Computed values

Crystal, Space group, System, Method, Result
Sn₃Ge₂S₁₀, #164, -, r2SCAN+rVV10, bulk modulus 37 GPa
K3GeSe3, C2/m, -1.2% biaxial strain in the (010) plane, GLLB-SC, calculated band gap 3.36 eV